We ran WC on Cd$_{2}$Mg$_{3}$ZnS$_{2}$Se$_{4}$ (P1) and found that its formation energy is -1.0 eV/atom. We ran r2SCAN+SOC on TiZn$_{5}$ (Cmmm) and found that its formation energy is -0.1 eV/atom. When AlAg$_{2}$InO$_{4}$ (P$\bar{3}$m1) is calculated with PBEsol, the formation energy is -1.5 eV/atom. When Ga$_{4}$AlBSb$_{6}$ (P3m1) is calculated with WC (remark: doubtful: it includes the strain energy of another functional's geometry), the formation energy is 0.0 eV/atom. We ran PBEsol on Nb$_{5}$Ru$_{3}$ (P4/mmm) and found that its formation energy is -0.2 eV/atom. We ran PBEsol on ZnMoPt$_{6}$ (P4/mmm) and found that its formation energy is -0.3 eV/atom. When Li$_{2}$NaInCl$_{6}$ (R3) is calculated with MACE-MPA-0 (machine-learned potential), the formation energy is -1.6 eV/atom. When CsBiN (C2/m) is calculated with r2SCAN, the formation energy is -0.3 eV/atom. When SrMg2PtCd (I4mm) is calculated with HSE06 (remark: doubtful: it includes the strain energy of another functional's geometry), the formation energy is -0.5 eV/atom. We ran r2SCAN+D3(BJ)-ATM on Sc$_{2}$Cu$_{3}$Ga (R$\bar{3}$m) and found that its formation energy is -0.4 eV/atom. We ran PBEsol on MgCd4SeS4 (I-4) and found that its formation energy is -0.8 eV/atom. When BaCu$_{2}$As$_{2}$ (P4/nmm) is calculated with OFR2, the formation energy is -0.6 eV/atom. We ran HSE06 on PdZn$_{2}$ (P$\bar{3}$m1) and found that its formation energy is -0.4 eV/atom. When Nb$_{4}$CN (Cmmm) is calculated with PET-OMAD-S (machine-learned potential), the formation energy is -0.8 eV/atom. We ran PET-OMat-S (machine-learned potential) on Cs$_{2}$SnBrI$_{3}$ (Immm) and found that its formation energy is -1.3 eV/atom. We ran r2SCAN+rVV10 on Cu$_{2}$HgSnSTe$_{2}$Se (Cm) and found that its formation energy is -0.2 eV/atom. We ran TM on Ti2Ge2O7 (C2/m) (remark: doubtful: it includes the strain energy of another functional's geometry) and found that its formation energy is -2.2 eV/atom. When Ga$_{4}$Al$_{3}$N$_{3}$Sb$_{4}$ (R3m) is calculated with PBEsol, the formation energy is 0.1 eV/atom. When Cd$_{3}$ZnTe$_{4}$ (Pmm2) is calculated with PBEsol, the formation energy is -0.4 eV/atom. When PdPtNi$_{8}$ (P4/m) is calculated with HSE06 (remark: doubtful: it relaxed to a cell whose proportions differ from the given one's by over 8%), the formation energy is -0.2 eV/atom. We ran rVV10 on Ta$_{2}$WSnS$_{8}$ (P3m1) and found that its formation energy is -0.8 eV/atom. We ran r2SCAN on ScInWO6 (P-31c) and found that its formation energy is -2.6 eV/atom. When CdZn$_{3}$S$_{4}$ (Amm2) is calculated with PBEsol, the formation energy is -0.8 eV/atom. When VAl (Cm) is calculated with r2SCAN, the formation energy is -0.2 eV/atom.